Calculated properties

RbCeZnS3 [Cmcm, No. 63]; r2SCAN+rVV10; conduction-band density-of-states effective mass 19 m0; Nc at 300 K 2.1e+21 per cm³; separation between the lowest conduction band and the next one of the same spin 0.00 eV; valence band DOS mass 28 m0; effective DOS Nv (T = 300 K) 3.8e+21 per cm³; E(VB) − E(VB−1) in the spin channel of the valence-band maximum 0.00 eV
MgGe2VO6 [P21/c, No. 14]; r2SCAN+U; conduction-band density-of-states effective mass 0.45 m0; Nc at 300 K 7.7e+18 per cm³; separation between the lowest conduction band and the next one of the same spin 1.29 eV; valence band DOS mass 26 m0; effective DOS Nv (T = 300 K) 3.3e+21 per cm³; E(VB) − E(VB−1) in the spin channel of the valence-band maximum 0.00 eV
C10H11BrN4 [P-1, No. 2]; r2SCAN+rVV10; conduction-band density-of-states effective mass 6.4 m0; Nc at 300 K 4.1e+20 per cm³; gap to the next-higher conduction band 0.13 eV; mh* 6.2 m0; valence band DOS mass 8.5 m0; effective DOS Nv (T = 300 K) 6.2e+20 per cm³
NiVF6 [P-1, No. 2]; r2SCAN+U; conduction-band density-of-states effective mass 22 m0; Nc at 300 K 2.5e+21 per cm³; separation between the lowest conduction band and the next one of the same spin 0.00 eV; mh* 20 m0; valence band DOS mass 12 m0; effective DOS Nv (T = 300 K) 1e+21 per cm³